ZnPbP8 in P4/nmm
functional: a search for other structures (r2SCAN, from learned potentials' guesses)
height above the crystal of the lowest other structure that a search finds: 33 meV per atom